According to ωB97M-V//ωB97X-D3(BJ), the gas-phase abstraction Co(Me-amd)2 + H → Co(CH3NC(CH3)NCH2)(Me-amd) + H2 (Me-amd: N,N'-dimethylacetamidinate) (remark: this method missed its lab check on activation energies; spin-contaminated; part of the path wasn't followed, so the barrier may be higher) has an activation enthalpy at 298 K (from separated reactants, triplet path) of -11.8 kJ/mol.

At the r2SCAN-D4//ωB97X-D3(BJ) level, WBr₃Cl₂ + HCl → WBr₂Cl₃ + HBr (gas-phase protonolysis) (remark: the same calculation in ωB97M-V missed its lab check on activation energies; the saddle lies below the separated products; strong spin-orbit coupling is left out) shows an activation enthalpy at 298 K (from separated reactants, doublet path) of -4.8 kJ/mol.

At the ωB97M-V//ωB97X-D3(BJ) level, the gas-phase Hhfac-elimination reaction Ir(hfac)(CO)₂ + HCl → IrCl(CO)₂ + Hhfac (Hhfac: hexafluoroacetylacetone (enol), hfac: hexafluoroacetylacetonate) (remark: this method missed its lab check on activation energies; the saddle lies below the separated products) shows an activation enthalpy at 298 K (from separated reactants, singlet path) of 73.1 kJ/mol.

According to PW6B95-D3(BJ)//ωB97X-D3(BJ), the gas-phase abstraction Sc(acac)3 + H → Sc(CH3C(O)CHC(CH2)O)(acac)2 + H2 (acac: acetylacetonate) (remark: the same calculation in ωB97M-V missed its lab check on activation energies) has an activation enthalpy at 298 K (from separated reactants, doublet path) of 18.4 kJ/mol.

At the ωB97M-V//ωB97X-D3(BJ) level, the gas-phase insertion reaction of GeH₂ with SiH(CH₃)₃ giving CH₃GeH₂SiH(CH₃)CH₃ (remark: this method missed its lab check on activation energies) shows an activation enthalpy at 298 K (from separated reactants, singlet path) of 72.4 kJ/mol.

At the PBE0-D3(BJ)//ωB97X-D3(BJ) level, the gas-phase protolysis TaClF4 + HCl → TaCl2F3 + HF (remark: the same calculation in ωB97M-V missed its lab check on activation energies; the saddle lies below the separated products) shows an activation enthalpy at 298 K (from separated reactants, singlet path) of 12.9 kJ/mol.

According to PW6B95-D3(BJ)//ωB97X-D3(BJ), the gas-phase reaction between CrO₂Cl₂ and SiH₂Cl₂ yielding the addition product CrO(SiH₂ClO)Cl₃ (remark: not checked against measurements; part of the path wasn't followed, so the barrier may be higher) has an activation enthalpy at 298 K (from separated reactants, singlet path) of 106.3 kJ/mol.

According to ωB97M-V//ωB97X-D3(BJ), Sn(CH₃O)(CH₃)₃ + CH₃OH → Sn(CH₃O)₂(CH₃)₂ + CH₄ (gas-phase protonolysis) (remark: this method missed its lab check on activation energies) has an activation enthalpy at 298 K (from separated reactants, singlet path) of 108.2 kJ/mol.